Simulation summary

rev-vdW-DF2 run on C(CHC)CH(O)CCHCHCH ring adsorbed on Ru(10-15) finished: shortest bond from adsorbate C to surface Ru = 1.98 Å, shortest bond from adsorbate O to surface Ru = 2.01 Å, longest C-C bond length within the adsorbate = 1.53 Å, C-O bond length within the adsorbate = 1.42 Å